Simulation summary

Within DFT-r2SCAN, a (10-11)-oriented hexagonal Er2 Fe1 Ir3 surface (space group P63/mmc) is found to have a surface energy of 1.99 J/m2.
Within DFT-r2SCAN, the (111) surface of PtGa (space group P4/mmm) is found to have a surface energy of 0.50 J/m2.